DFT results

SiMe3(OH) adsorbed on bare TiN(100), coverage 0.86 per nm², intact by vdW-DF2 → shortest O-Ti bond length between adsorbate and surface 2.31 Å